cadmium(II) bromide (CdBr2), freestanding sheet, bilayer, one layer rotated by 180°, Br directly above Br by PBEsol+D3 -> calculated band gap Eg 3.05 eV
MgAt2 (#122) by WC -> calculated band gap Eg 2.62 eV
CuHg2GaSe2S2 (#42), 1/1 superlattice by HSE06 -> calculated band gap Eg 0.67 eV
HfNbSi (#46) by HSE06 -> calculated band gap Eg 0.00 eV
FrKAgAuTe2 (#164), 2/2 superlattice by GGA-PBEsol -> calculated band gap Eg 0.00 eV
TaAg (#67) by SCAN -> calculated band gap Eg 0.00 eV
RhIn2 (Fm-3m) by LDA -> calculated band gap Eg 0.00 eV
MoNi3Cu2Pd2 (Pmm2), 1 + 1 superlattice by HISS -> calculated band gap Eg 0.00 eV
germanium(IV) sulfide (GeS2) (#122) by r²SCAN -> calculated band gap Eg 2.96 eV [experiment: GeS2 (phase not stated): band gap = 3.4 eV]
BaPdAgBiSb (P4/nmm), 1 + 1 superlattice by LDA -> calculated band gap Eg 0.00 eV
LiCo2Si (#225) by r²SCAN+rVV10 -> calculated band gap Eg 0.00 eV
Cu2AlGaS4 (I-4), 1 + 1 superlattice by r²SCANh -> calculated band gap Eg 2.44 eV
TaNbFe (#69) by LDA -> calculated band gap Eg 0.00 eV
HfZrIn6 (#129), 2/2 superlattice by r²SCAN -> calculated band gap Eg 0.00 eV
TaNb3Co4 (I4mm) by r²SCAN -> calculated band gap Eg 0.00 eV
CaFeRuNi3 (P6/mmm), 1 + 1 superlattice by OFR2 -> calculated band gap Eg 0.00 eV
Cd3S2Se (Cc) by LDA -> calculated band gap Eg 0.77 eV
Co4Fe2AlGa (#123), 1/1 superlattice by PBEsol+SOC -> calculated band gap Eg 0.00 eV
quicklime (CaO) by HSE06 -> calculated band gap Eg 5.33 eV [experiment: band gap = 7.09 eV (rock-salt)]
CsCl-type NdCd by HSE06 -> calculated band gap Eg 0.00 eV
Zr2V2GeSi (#99) by WC -> calculated band gap Eg 0.00 eV
CsSbTe2 (#160) by GGA-PBEsol -> calculated band gap Eg 0.67 eV
Ba3Sr3Sn2O2 (#166), 1/1 superlattice by B1WC (remark: doubtful: the k-points may have missed a band edge, or a crossing of bands) -> calculated band gap Eg 0.15 eV
BaSe2Te (#113) by HSEsol -> calculated band gap Eg 1.79 eV